Computed values

r2SCAN run on Cl diffusion along the coincidence interface of Cu(111) with Al-terminated wurtzite AlN(0001), matched at 13:9 surface cells, rotated by 13.9°, AlN strained by -2.2% and -2.2% (remark: this method missed its lab check; an idealized interface) finished: migration barrier of the Cl interstitial or interstitialcy (along [-101]) = 0.71 eV, migration barrier of the Cl interstitial or interstitialcy (along [1-21]) = 0.71 eV